According to r2SCAN, CrIrPt2 in P4mm has a distance between the nearest chromium and iridium atoms of 2.63 Å, a distance between the nearest chromium and platinum atoms of 2.68 Å and a distance between nearest platinum atoms of 2.72 Å.
At the r2SCAN level, the Sc-Au-In compound ScAuIn₂ in I4/mmm, #139 shows a distance between the nearest gold and indium atoms of 2.87 Å, a distance between the nearest scandium and gold atoms of 2.96 Å and a distance between the nearest scandium and indium atoms of 3.13 Å.
According to r2SCAN, Co13Ni3 in Amm2 has a distance between nearest cobalt atoms of 2.45 Å and a distance between the nearest cobalt and nickel atoms of 2.46 Å.
According to r2SCAN, the Mg-Pd-Au compound MgPdAu₂ in I-4m2, #119 has a distance between the nearest magnesium and gold atoms of 2.86 Å and a distance between the nearest palladium and gold atoms of 2.86 Å.
At the r2SCAN+rVV10 level, Cs₂LaNdSe₄ (cesium lanthanum neodymium selenide) in P2/m, #10 shows a distance between the nearest neodymium and selenium atoms of 2.98 Å, a distance between the nearest lanthanum and selenium atoms of 3.02 Å and a distance between the nearest cesium and selenium atoms of 3.59 Å.
At the r2SCAN level, ScZrAuZn in Pmm2 shows a distance between the nearest scandium and gold atoms of 2.81 Å, a distance between the nearest scandium and zinc atoms of 2.85 Å and a distance between the nearest zirconium and zinc atoms of 2.90 Å.
According to r2SCAN, FeRuRhSi (iron ruthenium rhodium silicide) in F-43m, #216 has a distance between the nearest iron and ruthenium atoms of 2.55 Å, a distance between the nearest rhodium and silicon atoms of 2.55 Å and a distance between the nearest ruthenium and silicon atoms of 2.55 Å.
At the r2SCAN level, Fe₂YGeP in I4mm, #107 shows a distance between the nearest iron and phosphorus atoms of 2.34 Å, a distance between the nearest iron and germanium atoms of 2.43 Å and a distance between the nearest yttrium and phosphorus atoms of 2.98 Å.